Compound & Symmetry & Functional & Remark & Ga$_{4}$AlAsSb$_{4}$–Ga$_{4}$AlPSb$_{4}$ mixing energy (R3m endmembers as reference) [meV atom⁻¹] \\
\hline
ordered Ga$_{0.8}$Al$_{0.2}$As$_{0.1}$P$_{0.1}$Sb$_{0.8}$ & Cm & WC & doubtful: it includes the strain energy of another functional's geometry & -0.443 \\